crystal; symmetry; system; method; theoretical smallest direct gap [eV]
strontium scandium tantalum oxide (Sr₂ScTaO₆); P4/mmm; at the lattice parameters of Ba₂ScTaO₆; ωB97X; 9.664